Computed values

With r²SCAN ΔSCF on r²SCAN+rVV10 geometries, we obtain for an N atom (bonded to N and O) of intact adsorbed N2O on clean (10-10) surface of AlN (adsorbed at a surface density of 1.08 × 10¹⁴ per cm²) (remark: its lab check passed, but had no case like this) an initial-state term of ΔE$_B$(N 1s) relative to the substrate line of 3.69 eV.

Calculations on an N atom (bonded to 2 C and Zr, and to Ti of the surface; N-C 1.46 to 1.47 Å, N-Zr 2.33 Å, N-surface Ti 2.26 Å; one of 2 alike) of intact adsorbed ZrCp(NMe2)3 on clean (100) surface of TiN (adsorbed at a surface density of 0.86 × 10¹⁴ per cm²) with r²SCAN ΔSCF on r²SCAN+rVV10 geometries (remark: not checked against measurements) yield an initial-state part of the N 1s shift (relative to N bonded to 2 C and Zr in gaseous ZrCp(NMe2)3, a mean over 3 such atoms, after adding the adsorbate-free surface's work function) of 0.83 eV.